Calculated properties

DFT (PBEsol) gives Cd5ZnS6 in P3m1, No. 156 (+1% biaxial strain in the (0001) plane) (remark: doubtful) an average electronic part of the relative permittivity of 6.254 and a static refractive index n(0) averaged over directions of 2.501.